| Formula | Space group | Case | Theory | Result |
|---|---|---|---|---|
| EuNb2O6 | Pnma | 151Eu Mössbauer spectrum | r²SCAN | isomer shift against EuF3 (Eu) -9.6 mm/s; quadrupole coupling (Eu) 15.75 mm/s; field gradient Vzz (Eu) 12.5 ×10²¹ V/m²; field gradient's asymmetry (Eu) 0.04 |
| scheelite CsRuO4 | - | - | r²SCAN | Neel temperature 3.4 K; mean field temperature 6.7 K; Curie Weiss temperature -5.8 K |
| FeTh2S5 | C2/c | - | r²SCAN | electron mass (along b) 5.4 m_e; electron mass (along [10−1]) 11 m_e; electron mass (at 25° from the normal to the ab plane) 18 m_e |
| CaCoNiAs2 | I-4m2, #119 | - | r2SCAN + spin-orbit coupling | orbital moments (spins along c, Co) 0.065 μB; orbital moments (spins along c, Ni) 0.027 μB; orbital moments (spins along a, Co) 0.052 μB; orbital moments (spins along a, Ni) 0.009 μB |
| EuSn2Br6 | R-3m, #166 | - | r2SCAN+rVV10 | volume 34.3 Å³ per atom |
| Au3Al2 | Pnma, #62 | - | r²SCAN | states at the Fermi level 0.21 per eV per atom |
| Cu2MnGeS4 | Pmn21 | - | r²SCAN | bulk modulus 77 GPa |
| SrCu4Al2 | I4/mcm, #140 | - | r²SCAN | states at the Fermi level per eV per atom of its element (Sr 4d) 0.55; states at the Fermi level per eV per atom of its element (Cu 3d) 0.12; states at the Fermi level per eV per atom of its element (Al 3p) 0.63 |
| Ti2FeP | P21/m, #11 | - | r²SCAN | field gradient Vzz (Fe) 3.99 ×10²¹ V/m²; field gradient's asymmetry (Fe) 0.60; field gradient Vzz (P) 1.27 ×10²¹ V/m²; field gradient's asymmetry (P) 0.80 |
| MnCuSb2 | Amm2 | - | r²SCAN | states at Fermi level with spin-orbit coupling 0.46 per eV per atom |
| Y2Pt9Sb | P4/mmm, #123 | - | r²SCAN | electrons per atom (filled shells, Y 4d) 2.2; band centre from the Fermi level (filled shells, Y 4d) -3.51 eV; electrons per atom (filled shells, Pt 5d) 9.0; band centre from the Fermi level (filled shells, Pt 5d) -3.22 eV; electrons per atom (filled shells, Sb 5s) 1.7; band centre from the Fermi level (filled shells, Sb 5s) -10.34 eV |
| perovskite thulium nickelate | Pnma, #62 | - | r2SCAN+U | states at the Fermi level per eV per atom of its element (Tm 5d) 0.014; states at the Fermi level per eV per atom of its element (Ni 3d) 0.19; states at the Fermi level per eV per atom of its element (O 2p) 0.13 |